Calculated properties

[r²SCAN] rhombohedral YOF in R-3m, interstitial Si (remark: this charge state isn't settled): silicon Bader net charge at a total defect charge of -4 = -0.70 e